DFT results

HSE06 run on Sr₂ZnSi₃ (space group Cm) finished: DOS near E_F (about ±0.2 eV) = 0.167 states/eV per atom
mBEEF run on Pt6CdAg3 (space group Pm), +0.75% biaxial strain in the (010) plane finished: DOS near E_F (about ±0.2 eV) = 0.604 states/eV per atom
LDA run on SnGe2Si2 (space group Imm2) finished: DOS near E_F (about ±0.2 eV) = 0.032 states/eV per atom
r2SCAN+SOC run on AuSbSn (space group P4/nmm) finished: DOS near E_F (about ±0.2 eV) = 0.427 states/eV per atom
GAM run on Co₂MnAl (space group P4/mmm) finished: DOS near E_F (about ±0.2 eV) = 1.125 states/eV per atom, ⟨v_F⟩ = 2.204 10⁵ m/s, spin polarisation near the Fermi level = -38.97 %, maximum site-projected spin moment = 3.314 μ_B
optPBE-vdW run on Ca2AuCu (space group P4/mmm) finished: DOS near E_F (about ±0.2 eV) = 0.729 states/eV per atom, ⟨v_F⟩ = 5.899 10⁵ m/s
HSE06 run on Y₃TiO (space group Pm3̄m) finished: DOS near E_F (about ±0.2 eV) = 0.651 states/eV per atom, spin polarisation near the Fermi level = -35.61 %, maximum site-projected spin moment = 2.007 μ_B
LDA run on CaYAuAg (space group F-43m) finished: DOS near E_F (about ±0.2 eV) = 0.652 states/eV per atom, ⟨v_F⟩ = 5.849 10⁵ m/s
r2SCAN+D3(BJ) run on HfSnSe₃Te (space group P3m1) finished: DOS near E_F (about ±0.2 eV) = 0.095 states/eV per atom, Voigt–Reuss–Hill shear modulus = 19.54 GPa, E_VRH = 48.46 GPa, second-order elastic constant C11 = 102.0 GPa, second-order elastic constant C12 = 26.75 GPa, second-order elastic constant C13 = 10.24 GPa
HSE06+D3(BJ) run on PtSeTe (space group P3̄m1), uniaxial strain ε = -2.25% along [11̄00] finished: DOS near E_F (about ±0.2 eV) = 0.279 states/eV per atom, E_strain = 4.971 meV/atom, σ_uniaxial (tensile > 0) = -3.297 GPa
PBEsol run on Cr3N2 (space group R-3m) finished: DOS near E_F (about ±0.2 eV) = 0.740 states/eV per atom
LDA run on ZnMoN₂ (space group P6₃mc) finished: DOS near E_F (about ±0.2 eV) = 0.034 states/eV per atom
AM05 run on TaGe (space group P2₁3) finished: DOS near E_F (about ±0.2 eV) = 0.318 states/eV per atom
r2SCAN+SOC run on Ti₃TaIn₂ (space group P4/mmm), at p = 10 GPa finished: DOS near E_F (about ±0.2 eV) = 0.591 states/eV per atom
HSE06 run on YCuAu₄ (space group R3m) finished: DOS near E_F (about ±0.2 eV) = 0.471 states/eV per atom
r2SCAN run on MoSiSb (space group P4/nmm) finished: DOS near E_F (about ±0.2 eV) = 0.609 states/eV per atom, ħω_p (directional average) = 3.640 eV, Drude ħω_p (ab-plane component) = 4.015 eV, intraband plasma frequency ω_p (E ∥ c) = 2.741 eV, orientationally averaged ρλ figure of merit = 14.96 10⁻¹⁶ Ω m², in-plane ρ_0 × λ (⊥ c) = 12.46 10⁻¹⁶ Ω m²